Computed values

compound	space group	case	method	remark	E − EFM (FM-initialized reference) [meV per Mn atom]
monoclinic Mg2MnCl6	C2/m	spin-restricted	rMS-RPBEl	doubtful: it includes the strain energy of another functional's geometry	2691